Relaxed structures from a DFT study of Ru(C6H6)(chd) adsorbed on Al-terminated RuAl(100) precovered with 4.3 C2H5 per nm²

They can include metastable forms and reference structures, such as a clean host or a free molecule. Learned potentials proposed many of the starting structures, and made any amorphous part.

A slab (Al72C26H49Ru55), relaxed in rev-vdW-DF2 with the first 72 atoms held:
202
Lattice="12.6974 0 0 0 12.6974 0 0 0 30" pbc="T T F"
Al 0 0 6
Al 4.233 0 6
Al 8.465 0 6
Al 2.116 2.116 6
Al 6.349 2.116 6
Al 10.581 2.116 6
Al 0 4.233 6
Al 4.233 4.233 6
Al 8.465 4.233 6
Al 2.116 6.349 6
Al 6.349 6.349 6
Al 10.581 6.349 6
Al 0 8.465 6
Al 4.233 8.465 6
Al 8.465 8.465 6
Al 2.116 10.581 6
Al 6.349 10.581 6
Al 10.581 10.581 6
Ru 2.116 0 7.496
Ru 6.349 0 7.496
Ru 10.581 0 7.496
Ru 0 2.116 7.496
Ru 4.233 2.116 7.496
Ru 8.465 2.116 7.496
Ru 2.116 4.233 7.496
Ru 6.349 4.233 7.496
Ru 10.581 4.233 7.496
Ru 0 6.349 7.496
Ru 4.233 6.349 7.496
Ru 8.465 6.349 7.496
Ru 2.116 8.465 7.496
Ru 6.349 8.465 7.496
Ru 10.581 8.465 7.496
Ru 0 10.581 7.496
Ru 4.233 10.581 7.496
Ru 8.465 10.581 7.496
Al 0 0 8.993
Al 4.233 0 8.993
Al 8.465 0 8.993
Al 2.116 2.116 8.993
Al 6.349 2.116 8.993
Al 10.581 2.116 8.993
Al 0 4.233 8.993
Al 4.233 4.233 8.993
Al 8.465 4.233 8.993
Al 2.116 6.349 8.993
Al 6.349 6.349 8.993
Al 10.581 6.349 8.993
Al 0 8.465 8.993
Al 4.233 8.465 8.993
Al 8.465 8.465 8.993
Al 2.116 10.581 8.993
Al 6.349 10.581 8.993
Al 10.581 10.581 8.993
Ru 2.116 0 10.489
Ru 6.349 0 10.489
Ru 10.581 0 10.489
Ru 0 2.116 10.489
Ru 4.233 2.116 10.489
Ru 8.465 2.116 10.489
Ru 2.116 4.233 10.489
Ru 6.349 4.233 10.489
Ru 10.581 4.233 10.489
Ru 0 6.349 10.489
Ru 4.233 6.349 10.489
Ru 8.465 6.349 10.489
Ru 2.116 8.465 10.489
Ru 6.349 8.465 10.489
Ru 10.581 8.465 10.489
Ru 0 10.581 10.489
Ru 4.233 10.581 10.489
Ru 8.465 10.581 10.489
Al 2.125 10.581 11.947
Al 0.004 0.017 11.956
Al 4.231 0 11.979
Al 2.11 2.115 11.963
Al 6.349 2.115 11.953
Al 10.581 2.131 11.98
Al 0.003 4.231 11.982
Al 4.23 4.231 11.986
Al 8.484 4.25 11.976
Al 2.112 6.349 11.961
Al 10.581 6.34 11.991
Al 6.358 6.35 11.962
Al 12.685 8.448 11.964
Al 4.235 8.463 11.987
Al 8.46 8.463 11.978
Al 6.345 10.58 11.954
Al 10.578 10.575 11.958
Al 8.461 12.693 11.956
Ru 6.318 0 13.5
Ru 10.58 0.021 13.516
Ru 4.233 2.112 13.528
Ru 8.493 2.121 13.498
Ru 12.658 2.146 13.525
Ru 2.132 4.228 13.498
Ru 6.329 4.229 13.489
Ru 4.235 6.346 13.528
Ru 12.666 6.308 13.526
Ru 8.504 6.393 13.54
Ru 2.142 8.468 13.502
Ru 6.335 8.468 13.503
Ru 4.229 10.582 13.527
Ru 8.469 10.556 13.501
Ru 12.693 10.586 13.47
Ru 2.145 12.693 13.506
Ru 10.632 4.233 13.579
Ru 10.538 8.445 13.558
Al 0.02 0.018 14.74
Al 6.369 2.117 14.747
Al 8.47 4.256 14.741
Al 2.101 6.345 14.747
Al 6.367 6.345 14.744
Al 0.002 8.449 14.714
Al 6.345 10.585 14.749
Al 8.441 12.684 14.736
Al 2.096 2.113 14.75
Al 2.105 10.58 14.756
Al 10.586 10.588 14.765
Al 4.245 8.465 15.048
Al 4.231 0.002 15.059
Al 10.565 2.123 15.072
Al 0.065 4.213 15.079
Al 4.228 4.223 15.051
Al 10.594 6.344 15.094
Al 8.403 8.484 15.076
H 2.134 2.626 16.913
H 6.465 10.214 16.997
C 4.253 0.054 17.081
H 8.702 0.495 17.128
C 10.443 1.838 17.07
C 0.465 4.062 17.071
C 4.382 4.194 17.071
C 10.669 6.417 17.106
H 2.941 6.537 17.08
C 4.114 8.386 17.067
C 8.003 8.632 17.069
H 5.774 5.891 17.23
H 11.174 1.045 17.312
H 5.837 1.57 17.259
H 7.298 7.813 17.307
H 12.634 8.876 17.27
H 3.388 0.66 17.411
H 0.57 1.895 17.384
H 8.306 2.196 17.418
H 4.356 3.141 17.403
H 6.549 4.303 17.386
H 1.069 4.947 17.354
H 11.684 6.123 17.421
H 10.571 7.473 17.411
H 1.975 7.993 17.383
H 8.095 10.796 17.419
C 1.195 2.794 17.5
H 9.665 4.512 17.506
H 3.484 4.652 17.519
H 5.063 7.992 17.47
H 4.037 9.412 17.477
C 7.401 9.947 17.55
H 4.062 11.732 17.468
C 9.077 1.429 17.608
H 10.789 2.734 17.61
C 5.633 4.866 17.638
H 8.601 5.924 17.631
C 2.955 7.53 17.58
H 6.385 12.613 17.556
C 5.536 0.599 17.71
H 12.232 4.145 17.655
H 8.897 8.41 17.672
C 9.623 5.567 17.834
C 12.565 9.853 17.762
H 10.384 9.768 17.919
H 2.029 10.158 17.877
C 11.279 10.353 18.139
C 1.042 10.559 18.115
H 1.556 2.818 18.546
H 7.083 9.932 18.608
H 9.068 1.221 18.694
H 5.615 4.982 18.737
H 3 7.313 18.662
H 5.454 0.787 18.796
H 9.748 5.558 18.933
C 11.178 11.547 18.907
C 0.927 11.756 18.893
H 10.197 11.906 19.223
H 1.834 12.268 19.219
C 12.353 12.263 19.263
H 12.282 0.478 19.858
H 0.806 6.797 19.905
Ru 12.546 10.113 19.939
H 11.179 7.64 20.061
C 11.986 8.132 20.617
H 2.552 8.061 20.761
C 0.515 7.272 20.856
C 1.667 8.128 21.413
H 0.265 6.446 21.548
C 1.244 9.583 21.523
C 11.585 9.124 21.577
H 2.06 10.287 21.722
H 10.545 9.337 21.832
C 12.66 9.924 22.073
H 1.989 7.759 22.405
H 12.484 10.781 22.725

A slab (Al72C26H49Ru55), relaxed in rev-vdW-DF2 with the first 72 atoms held:
202
Lattice="12.6974 0 0 0 12.6974 0 0 0 30" pbc="T T F"
Al 0 0 6
Al 4.233 0 6
Al 8.465 0 6
Al 2.116 2.116 6
Al 6.349 2.116 6
Al 10.581 2.116 6
Al 0 4.233 6
Al 4.233 4.233 6
Al 8.465 4.233 6
Al 2.116 6.349 6
Al 6.349 6.349 6
Al 10.581 6.349 6
Al 0 8.465 6
Al 4.233 8.465 6
Al 8.465 8.465 6
Al 2.116 10.581 6
Al 6.349 10.581 6
Al 10.581 10.581 6
Ru 2.116 0 7.496
Ru 6.349 0 7.496
Ru 10.581 0 7.496
Ru 0 2.116 7.496
Ru 4.233 2.116 7.496
Ru 8.465 2.116 7.496
Ru 2.116 4.233 7.496
Ru 6.349 4.233 7.496
Ru 10.581 4.233 7.496
Ru 0 6.349 7.496
Ru 4.233 6.349 7.496
Ru 8.465 6.349 7.496
Ru 2.116 8.465 7.496
Ru 6.349 8.465 7.496
Ru 10.581 8.465 7.496
Ru 0 10.581 7.496
Ru 4.233 10.581 7.496
Ru 8.465 10.581 7.496
Al 0 0 8.993
Al 4.233 0 8.993
Al 8.465 0 8.993
Al 2.116 2.116 8.993
Al 6.349 2.116 8.993
Al 10.581 2.116 8.993
Al 0 4.233 8.993
Al 4.233 4.233 8.993
Al 8.465 4.233 8.993
Al 2.116 6.349 8.993
Al 6.349 6.349 8.993
Al 10.581 6.349 8.993
Al 0 8.465 8.993
Al 4.233 8.465 8.993
Al 8.465 8.465 8.993
Al 2.116 10.581 8.993
Al 6.349 10.581 8.993
Al 10.581 10.581 8.993
Ru 2.116 0 10.489
Ru 6.349 0 10.489
Ru 10.581 0 10.489
Ru 0 2.116 10.489
Ru 4.233 2.116 10.489
Ru 8.465 2.116 10.489
Ru 2.116 4.233 10.489
Ru 6.349 4.233 10.489
Ru 10.581 4.233 10.489
Ru 0 6.349 10.489
Ru 4.233 6.349 10.489
Ru 8.465 6.349 10.489
Ru 2.116 8.465 10.489
Ru 6.349 8.465 10.489
Ru 10.581 8.465 10.489
Ru 0 10.581 10.489
Ru 4.233 10.581 10.489
Ru 8.465 10.581 10.489
Al 10.591 10.583 11.95
Al 4.233 0 11.953
Al 8.465 0.014 11.959
Al 2.117 2.11 11.983
Al 6.346 2.133 11.992
Al 10.567 2.134 11.97
Al 4.251 4.238 11.967
Al 8.464 4.223 11.984
Al 12.692 4.237 11.961
Al 2.112 6.345 11.999
Al 6.353 6.331 11.995
Al 10.576 6.35 11.981
Al 8.463 8.447 11.952
Al 0.011 8.463 11.955
Al 4.226 8.463 11.951
Al 2.112 10.577 11.982
Al 6.343 10.588 11.954
Al 0.006 12.696 11.953
Ru 6.362 0.028 13.514
Ru 10.579 0.004 13.497
Ru 0.024 2.118 13.499
Ru 4.221 2.118 13.49
Ru 2.119 4.223 13.514
Ru 10.551 4.284 13.527
Ru -0.001 6.35 13.522
Ru 4.231 6.351 13.504
Ru 6.351 8.445 13.483
Ru 2.119 8.459 13.526
Ru 10.582 8.451 13.475
Ru 0.029 10.581 13.522
Ru 4.202 10.576 13.502
Ru 8.469 10.586 13.504
Ru 2.114 12.687 13.527
Ru 8.421 2.136 13.562
Ru 6.401 4.237 13.571
Ru 8.461 6.305 13.552
Al 4.235 0.002 14.734
Al 10.587 2.144 14.729
Al 4.253 4.235 14.742
Al 8.465 8.445 14.732
Al 6.329 10.579 14.721
Al 10.599 10.566 14.74
Al 8.475 0.009 14.8
Al 12.694 0.006 14.76
Al 12.683 4.234 14.755
Al 0.003 8.46 14.754
Al 4.235 8.457 14.751
Al 2.127 2.104 15.042
Al 2.115 6.329 15.046
Al 6.284 2.126 15.068
Al 8.494 4.216 15.104
Al 6.339 6.358 15.055
Al 10.581 6.399 15.051
Al 2.119 10.572 15.069
H 10.107 2.308 16.974
H 0.851 4.346 17.027
C 10.648 6.833 17.042
H 12.678 7.696 17.009
H 0.43 0.385 17.073
H 5.186 1.028 17.097
C 2.051 1.872 17.055
C 5.846 1.921 17.053
H 4.382 3.574 17.099
C 8.718 4.012 17.112
C 2.186 6.103 17.067
C 6.221 6.662 17.059
H 4.346 7.813 17.069
H 5.821 8.808 17.148
H 11.36 8.901 17.068
C 2.133 10.469 17.093
H 8.44 0.862 17.267
H 2.882 1.198 17.327
H 3.19 5.686 17.277
H 9.637 7.175 17.338
H 10.89 3.843 17.391
C 11.667 7.904 17.428
H 1.967 9.409 17.368
H 12.615 2.029 17.518
H 7.83 3.484 17.491
H 5.826 5.753 17.538
H 7.248 6.78 17.453
C 5.377 7.857 17.489
H 4.287 10.42 17.496
H 1.246 11.009 17.476
C 0.749 1.31 17.614
H 2.276 2.822 17.562
C 9.97 3.259 17.551
H 8.702 5.003 17.594
H 10.829 5.92 17.632
H 2.176 7.085 17.576
H 3.586 12.042 17.573
C 8.702 12.544 17.576
H 6.724 1.644 17.659
C 5.147 3.088 17.747
C 1.12 5.2 17.692
H 6.625 11.87 17.662
H 10.833 0.3 17.8
C 3.389 10.98 17.807
H 0.189 5.74 17.893
C 7.666 11.595 17.85
H 5.866 3.872 18.023
C 10.051 12.252 17.952
C 7.981 10.333 18.417
H 11.836 8.006 18.517
C 10.379 10.971 18.476
H 9.96 2.936 18.609
H 1.44 4.732 18.64
H 5.225 7.939 18.582
H 0.814 1.01 18.677
H 4.605 2.793 18.662
H 7.194 9.617 18.652
C 9.341 10.043 18.75
H 11.409 10.74 18.756
H 3.328 10.909 18.908
H 9.579 9.098 19.241
Ru 8.772 11.952 19.727
H 6.759 1.2 20.152
C 7.358 0.522 20.771
H 9.112 1.909 20.756
C 8.704 0.94 21.052
H 5.7 11.962 21.289
C 9.524 12.618 21.621
H 10.594 0.069 21.784
C 8.85 11.364 21.813
C 6.57 12.416 21.79
H 9.485 10.507 22.063
H 7.021 10.332 22.263
C 7.458 11.331 22.421
H 6.16 0.396 22.563
H 7.529 11.466 23.517

A slab (Al72C26H49Ru55), relaxed in rev-vdW-DF2 with the first 72 atoms held:
202
Lattice="12.6974 0 0 0 12.6974 0 0 0 30" pbc="T T F"
Al 0 0 6
Al 4.233 0 6
Al 8.465 0 6
Al 2.116 2.116 6
Al 6.349 2.116 6
Al 10.581 2.116 6
Al 0 4.233 6
Al 4.233 4.233 6
Al 8.465 4.233 6
Al 2.116 6.349 6
Al 6.349 6.349 6
Al 10.581 6.349 6
Al 0 8.465 6
Al 4.233 8.465 6
Al 8.465 8.465 6
Al 2.116 10.581 6
Al 6.349 10.581 6
Al 10.581 10.581 6
Ru 2.116 0 7.496
Ru 6.349 0 7.496
Ru 10.581 0 7.496
Ru 0 2.116 7.496
Ru 4.233 2.116 7.496
Ru 8.465 2.116 7.496
Ru 2.116 4.233 7.496
Ru 6.349 4.233 7.496
Ru 10.581 4.233 7.496
Ru 0 6.349 7.496
Ru 4.233 6.349 7.496
Ru 8.465 6.349 7.496
Ru 2.116 8.465 7.496
Ru 6.349 8.465 7.496
Ru 10.581 8.465 7.496
Ru 0 10.581 7.496
Ru 4.233 10.581 7.496
Ru 8.465 10.581 7.496
Al 0 0 8.993
Al 4.233 0 8.993
Al 8.465 0 8.993
Al 2.116 2.116 8.993
Al 6.349 2.116 8.993
Al 10.581 2.116 8.993
Al 0 4.233 8.993
Al 4.233 4.233 8.993
Al 8.465 4.233 8.993
Al 2.116 6.349 8.993
Al 6.349 6.349 8.993
Al 10.581 6.349 8.993
Al 0 8.465 8.993
Al 4.233 8.465 8.993
Al 8.465 8.465 8.993
Al 2.116 10.581 8.993
Al 6.349 10.581 8.993
Al 10.581 10.581 8.993
Ru 2.116 0 10.489
Ru 6.349 0 10.489
Ru 10.581 0 10.489
Ru 0 2.116 10.489
Ru 4.233 2.116 10.489
Ru 8.465 2.116 10.489
Ru 2.116 4.233 10.489
Ru 6.349 4.233 10.489
Ru 10.581 4.233 10.489
Ru 0 6.349 10.489
Ru 4.233 6.349 10.489
Ru 8.465 6.349 10.489
Ru 2.116 8.465 10.489
Ru 6.349 8.465 10.489
Ru 10.581 8.465 10.489
Ru 0 10.581 10.489
Ru 4.233 10.581 10.489
Ru 8.465 10.581 10.489
Al 2.123 10.581 11.948
Al 4.237 0.004 11.981
Al 12.693 0.002 11.956
Al 2.123 2.128 11.957
Al 6.35 2.113 11.951
Al 10.573 2.121 11.958
Al 0.01 4.237 11.98
Al 4.223 4.227 11.98
Al 8.477 4.242 11.974
Al 6.349 6.346 11.959
Al 2.104 6.353 11.979
Al 10.588 6.351 11.991
Al 12.677 8.44 11.969
Al 4.232 8.458 11.96
Al 8.473 8.476 11.979
Al 6.354 10.589 11.955
Al 10.575 10.572 11.966
Al 8.463 12.69 11.986
Ru 6.348 0.004 13.515
Ru -0.001 2.127 13.471
Ru 4.237 2.111 13.506
Ru 8.464 2.089 13.508
Ru 6.325 4.236 13.486
Ru 2.128 4.284 13.53
Ru 10.622 4.263 13.539
Ru 4.196 6.311 13.542
Ru 8.491 6.391 13.547
Ru 2.113 8.443 13.494
Ru 6.369 8.466 13.473
Ru 0.002 10.579 13.473
Ru 4.226 10.609 13.514
Ru 8.477 10.594 13.533
Ru 2.143 12.695 13.522
Ru 10.553 12.692 13.546
Ru 12.695 6.295 13.559
Ru 10.534 8.433 13.557
Al 0.009 0.009 14.743
Al 2.118 2.146 14.719
Al 6.349 2.127 14.749
Al 8.465 4.236 14.731
Al 6.342 6.348 14.74
Al 12.679 8.443 14.734
Al 4.251 8.462 14.729
Al 6.348 10.581 14.734
Al 10.582 2.138 14.751
Al 2.103 10.556 14.756
Al 10.608 10.556 14.79
Al 4.251 0.025 15.059
Al 0.051 4.182 15.062
Al 4.224 4.199 15.06
Al 10.591 6.336 15.089
Al 2.093 6.375 15.072
Al 8.418 8.504 15.082
Al 8.446 12.694 15.086
H 11.61 1.995 17.019
H 6.054 2.536 17.039
C 0.255 3.718 17.039
C 4.234 0 17.081
C 8.199 0.045 17.104
H 1.213 3.162 17.124
C 4.372 3.959 17.07
H 9.121 4.415 17.063
C 10.472 6.154 17.103
C 2.123 6.634 17.082
H 3.291 8.491 17.098
C 8.095 8.709 17.087
H 7.114 12.568 17.222
H 6.621 7.078 17.311
H 5.917 8.697 17.293
H 8.093 9.795 17.3
H 10.141 10.25 17.285
H 10.863 12.663 17.337
H 3.221 0.314 17.401
H 8.262 2.228 17.373
H 3.576 3.252 17.374
H 6.518 4.197 17.439
H 4.245 7.017 17.383
H 1.149 7.073 17.373
H 5.606 11.023 17.432
H 4.91 0.787 17.459
H 11.399 5.684 17.466
H 8.327 5.951 17.457
C 11.186 10.514 17.471
H 3.903 10.56 17.452
C 11.827 2.89 17.642
C 5.715 3.454 17.579
H 0.407 4.624 17.646
H 4.135 4.904 17.582
C 9.255 5.382 17.605
H 2.162 5.652 17.578
H 10.453 7.158 17.554
C 3.274 7.493 17.589
C 6.793 8.126 17.639
H 8.669 11.864 17.584
C 11.59 11.884 17.56
H 10.892 3.461 17.708
H 8.946 8.302 17.658
C 4.599 11.366 17.74
C 8.573 1.307 17.893
H 11.805 8.46 17.899
C 12.12 9.504 17.873
H 9.658 1.394 18.049
C 0.212 12.233 17.969
H 0.494 0.585 18.063
C 0.731 9.845 18.299
C 1.105 11.213 18.409
H 5.71 3.162 18.645
H 1.41 9.061 18.633
H 12.04 2.504 18.657
H 9.305 5.103 18.674
H 3.251 7.698 18.677
H 6.754 8.111 18.743
H 4.619 11.408 18.846
H 2.088 11.483 18.795
H 8.109 1.333 18.896
Ru 11.882 10.951 19.522
H 8.556 11.638 20.149
H 10.437 0.534 20.383
H 8.962 9.373 20.382
C 10.555 12.19 20.704
H 11.248 8.579 20.931
C 10.998 9.644 21.003
C 9.255 11.454 20.98
C 9.516 9.946 21.144
C 11.742 11.885 21.45
C 11.984 10.488 21.617
H 12.468 12.635 21.772
H 8.777 11.874 21.885
H 9.155 9.585 22.126
H 0.208 10.116 22.072

A slab (Al72C26H49Ru55), relaxed in rev-vdW-DF2 with the first 72 atoms held:
202
Lattice="12.6974 0 0 0 12.6974 0 0 0 30" pbc="T T F"
Al 0 0 6
Al 4.233 0 6
Al 8.465 0 6
Al 2.116 2.116 6
Al 6.349 2.116 6
Al 10.581 2.116 6
Al 0 4.233 6
Al 4.233 4.233 6
Al 8.465 4.233 6
Al 2.116 6.349 6
Al 6.349 6.349 6
Al 10.581 6.349 6
Al 0 8.465 6
Al 4.233 8.465 6
Al 8.465 8.465 6
Al 2.116 10.581 6
Al 6.349 10.581 6
Al 10.581 10.581 6
Ru 2.116 0 7.496
Ru 6.349 0 7.496
Ru 10.581 0 7.496
Ru 0 2.116 7.496
Ru 4.233 2.116 7.496
Ru 8.465 2.116 7.496
Ru 2.116 4.233 7.496
Ru 6.349 4.233 7.496
Ru 10.581 4.233 7.496
Ru 0 6.349 7.496
Ru 4.233 6.349 7.496
Ru 8.465 6.349 7.496
Ru 2.116 8.465 7.496
Ru 6.349 8.465 7.496
Ru 10.581 8.465 7.496
Ru 0 10.581 7.496
Ru 4.233 10.581 7.496
Ru 8.465 10.581 7.496
Al 0 0 8.993
Al 4.233 0 8.993
Al 8.465 0 8.993
Al 2.116 2.116 8.993
Al 6.349 2.116 8.993
Al 10.581 2.116 8.993
Al 0 4.233 8.993
Al 4.233 4.233 8.993
Al 8.465 4.233 8.993
Al 2.116 6.349 8.993
Al 6.349 6.349 8.993
Al 10.581 6.349 8.993
Al 0 8.465 8.993
Al 4.233 8.465 8.993
Al 8.465 8.465 8.993
Al 2.116 10.581 8.993
Al 6.349 10.581 8.993
Al 10.581 10.581 8.993
Ru 2.116 0 10.489
Ru 6.349 0 10.489
Ru 10.581 0 10.489
Ru 0 2.116 10.489
Ru 4.233 2.116 10.489
Ru 8.465 2.116 10.489
Ru 2.116 4.233 10.489
Ru 6.349 4.233 10.489
Ru 10.581 4.233 10.489
Ru 0 6.349 10.489
Ru 4.233 6.349 10.489
Ru 8.465 6.349 10.489
Ru 2.116 8.465 10.489
Ru 6.349 8.465 10.489
Ru 10.581 8.465 10.489
Ru 0 10.581 10.489
Ru 4.233 10.581 10.489
Ru 8.465 10.581 10.489
Al 0.007 0.001 11.95
Al 2.114 2.116 11.978
Al 6.344 2.121 11.955
Al 10.59 2.116 11.951
Al 0 4.231 11.95
Al 4.233 4.233 11.95
Al 8.464 4.243 11.958
Al 2.116 6.354 11.985
Al 6.343 6.366 11.992
Al 10.568 6.362 11.969
Al 0 8.466 11.961
Al 4.245 8.476 11.974
Al 8.463 8.453 11.983
Al 2.123 10.576 12.005
Al 6.352 10.566 12.001
Al 10.578 10.579 11.975
Al 4.227 12.689 11.954
Al 8.46 12.679 11.952
Ru 2.118 0.006 13.514
Ru 0.026 2.122 13.517
Ru 4.208 2.113 13.502
Ru 8.468 2.119 13.502
Ru 2.11 4.226 13.513
Ru 10.575 4.231 13.502
Ru 6.359 4.257 13.511
Ru 0.024 6.348 13.497
Ru 4.215 6.356 13.49
Ru 2.118 8.466 13.547
Ru 10.552 8.511 13.524
Ru 8.479 10.534 13.549
Ru 4.236 10.582 13.535
Ru 12.694 10.58 13.502
Ru 6.349 12.678 13.488
Ru 10.578 12.674 13.476
Ru 8.422 6.358 13.552
Ru 6.397 8.472 13.566
Al 6.336 2.111 14.736
Al 10.594 2.091 14.746
Al 4.232 4.24 14.723
Al 10.586 6.369 14.726
Al 0.001 12.696 14.731
Al 8.464 12.677 14.729
Al 8.466 4.234 14.807
Al 12.691 4.241 14.759
Al 4.257 8.468 14.765
Al 12.68 8.465 14.752
Al 4.235 12.694 14.755
Al 2.123 6.33 15.048
Al 2.125 2.115 15.058
Al 6.285 6.358 15.052
Al 8.492 8.429 15.086
Al 2.11 10.597 15.055
Al 6.369 10.588 15.057
Al 10.601 10.601 15.078
H 9.995 6.374 16.915
H 0.408 4.55 17.017
C 5.828 6.271 17.043
H 4.238 7.779 16.968
C 1.87 10.864 17.043
C 6.526 10.967 17.047
C 10.652 11.148 17.044
H 11.183 12.121 16.97
C 2.205 2.094 17.081
C 2.036 6.033 17.057
C 8.752 8.191 17.085
H 0.842 11.264 17.134
H 7.378 11.672 17.124
H 5.154 5.398 17.165
H 4.907 12.448 17.197
H 2.862 5.344 17.319
H 10.906 7.855 17.288
H 9.611 11.437 17.284
H 2.998 1.38 17.377
H 2.565 3.084 17.422
H 8.436 5.077 17.367
H 2.519 11.698 17.365
H 0.553 0.732 17.542
C 8.511 3.997 17.509
H 12.594 6.183 17.499
C 9.953 7.34 17.484
H 7.836 7.754 17.51
H 8.849 9.187 17.545
H 0.099 2.443 17.554
H 6.347 3.719 17.569
C 0.725 5.461 17.585
H 2.253 6.967 17.597
C 5.118 7.502 17.594
H 5.778 8.381 17.622
H 6.859 10.072 17.597
C 7.314 3.229 17.683
H 10.691 4.003 17.741
H 6.701 6.057 17.681
H 1.37 8.843 17.71
C 5.308 11.563 17.744
C 0.91 1.742 17.815
C 9.781 3.402 17.806
H 4.486 10.839 17.801
H 12.089 9.725 17.926
C 7.377 1.859 18.047
H 3.047 9.294 18.015
C 2.019 9.686 18.003
C 9.856 2.012 18.118
H 6.465 1.284 18.202
C 11.24 10.359 18.222
C 8.657 1.273 18.297
H 10.817 1.545 18.337
H 9.964 7.028 18.546
H 0.775 5.126 18.638
H 4.697 7.36 18.605
H 8.715 0.243 18.652
H 10.493 9.698 18.682
H 5.51 11.912 18.774
H 1.012 1.752 18.916
H 1.758 9.944 19.045
H 11.612 11.024 19.022
Ru 8.481 3.089 19.553
H 6.889 5.302 20.329
C 7.354 4.439 20.821
H 9.346 5.45 20.927
C 8.758 4.546 21.103
H 5.486 3.468 21.233
C 8.471 2.198 21.529
C 9.371 3.317 21.491
H 8.933 1.209 21.627
H 10.451 3.233 21.627
C 6.44 3.659 21.749
H 6.479 1.478 21.873
C 7.102 2.336 22.171
H 6.193 4.277 22.632
H 7.201 2.276 23.271
